First-principles data

PtNi₇Ge₈ (P-1)
functional: r2SCAN
formation energy: -0.29 eV per atom

NiLaSi₂ (Cmcm)
functional: r2SCAN
formation energy: -0.83 eV per atom

Mg₂SbN₃ (C2/m)
functional: r2SCAN
formation energy: -0.53 eV per atom

GaCu₂BS₄ (I-42m)
functional: r2SCAN
formation energy: -0.54 eV per atom

zircon erbium orthovanadate
functional: HSE06
formation energy: -3.17 eV per atom

Mg₂B (Fm-3m)
functional: r2SCAN
formation energy: 0.33 eV per atom

Ru₃HfB (Pm-3m)
functional: r2SCAN
formation energy: -0.52 eV per atom

Bi₃SbSe₆ (R3m)
functional: r2SCAN+rVV10
formation energy: -0.39 eV per atom

rock-salt zirconium nitride (Fm-3m)
functional: PBEsol
formation energy: -1.93 eV per atom
observed: formation enthalpy = -365.3 kJ/mol (fcc metal lattice, 298 K)

SrCo2(PO4)2 (P-3)
functional: r2SCAN+U
formation energy: -2.44 eV per atom

CdPrCsTe₃ (Cmcm)
functional: HSE06
formation energy: -1.31 eV per atom

Sn₃In₈Sr₃ (Immm)
functional: r2SCAN+rVV10
formation energy: -0.40 eV per atom

Nb₃Ba₅O₁₃ (P6₃/m)
functional: PBEsol
formation energy: -2.83 eV per atom

MnK₂Br₅ (I4mm)
functional: r2SCAN+rVV10
formation energy: -1.45 eV per atom

NiPdTe (Pnma)
functional: r2SCAN+rVV10
formation energy: -0.24 eV per atom

α-Hg2MoO4 (C2/c)
functional: r2SCAN+D4
formation energy: -1.40 eV per atom

Al₈SbAs₇ (F-43m)
functional: r2SCANh
formation energy: -0.59 eV per atom

CuScSnS3 (Cmc21)
functional: HSE06
formation energy: -1.11 eV per atom

Nb2Mo (I4/mmm)
functional: r2SCAN+rVV10
formation energy: -0.10 eV per atom

AlHf₃C (Cmcm)
functional: r2SCAN
formation energy: -0.68 eV per atom

Al₂Nb₃C (P4₁32)
functional: r2SCAN
formation energy: -0.56 eV per atom

Pd5Te (C2/m)
functional: r2SCAN+rVV10
formation energy: -0.21 eV per atom

Bi₄Pt₃Ce₃ (I-43d), non-spin-polarized
functional: r2SCAN
formation energy: -0.96 eV per atom

TaCu₃Te₃S (R3m)
functional: HSEsol
formation energy: -0.47 eV per atom